Calculated properties

Calculations on the etch step Cl2(g) → Cl (on a further Si) + Cl (on a further Si), with the surface's Si-Si and Si-Si parted, and Si-H formed (the first reaction of Cl2 near the Ge-Si back bond of (*Si)GeCl3) on Si(111) capped by a monolayer of H, one on each topmost Si (simulation cell with a 1.15 nm² cross-section parallel to the surface) with r²SCAN+rVV10 yield a zero-point correction to the activation barrier (from the adsorbed state) of -0.01 eV, a zero-point correction to the transition-state energy (relative to the separated reactants) of 0.01 eV, a zero-point correction to the adsorption energy before reaction of 0.02 eV and a zero-point correction to the reaction energy (from the separated reactants to the product) of 0.03 eV. With r²SCAN+rVV10, we obtain for the etch step (*Ge)2Ge(OH)2 + HF(g) → (*Ge)GeF(OH)2 + *GeH (HF breaking the Ge-Ge back bond; once the site has reacted with 1 H2O) on Ge(100)-(2×1), with one H on each dimer atom (1.28 nm² cell) a zero-point correction to the activation barrier (from the adsorbed state) of -0.17 eV, a zero-point correction to the transition-state energy (relative to the separated reactants) of -0.07 eV, a zero-point correction to the adsorption energy before reaction of 0.09 eV and a zero-point correction to the reaction energy (from the separated reactants to the product) of 0.00 eV. With r²SCAN+rVV10, we obtain for the reaction Ga-O-H* + TiCl4 → Ga-O-TiCl3* + HCl (next cycle's ligand exchange; following O-H* + GaMe3 → O-GaMe2* + CH4 and then O-GaMe2* + H2O → O-GaMe(OH)* + CH4 and then O-GaMe(OH)* + H2O → O-Ga(OH)2* + CH4; the grafted Ga is bonded to one O and one OH of the surface) on α-cristobalite SiO2(101) with 4.9 single silanols per nm² (1.63 nm² cell) (remark: the starting surface has a lower form) a zero-point correction to the activation barrier (from the adsorbed state) of -0.15 eV, a zero-point correction to the transition-state energy (relative to the separated reactants) of -0.10 eV, a zero-point correction to the adsorption energy before reaction of 0.05 eV and a zero-point correction to the reaction energy (from the separated reactants to the separated products) of -0.11 eV. With r²SCAN+rVV10, we obtain for the reaction N-H* + N-Ta(NH2)4* → (N)2Ta(NH2)3* + NH3 (condensation; following N-H* + TaCl5 → N-TaCl4* + HCl and then N-TaCl4* + NH3 → N-TaCl3(NH2)* + HCl and then N-TaCl3(NH2)* + NH3 → N-TaCl2(NH2)2* + HCl and then N-TaCl2(NH2)2* + NH3 → N-TaCl(NH2)3* + HCl and then N-TaCl(NH2)3* + NH3 → N-Ta(NH2)4* + HCl; the grafted Ta is bonded to one NH of the surface) on β-Si3N4(0001) slab with 6.0 NH2 and 6.0 NH surface sites per nm² (calculated in a cell of 1.50 square nanometers) a zero-point correction to the activation barrier of -0.02 eV.